Computed values

Compound, Symmetry, Method, Result
AgO, Fm-3m, r2SCAN, net magnetization 0.00 μ_B/atom
Ga(NH3)F3, Aem2, the Bethe-Salpeter equation (on r2SCAN's bands), BSE-calculated electron–hole binding energy of the lowest-lying spin-singlet exciton 1.195 eV; ΔE_ST 520.7 meV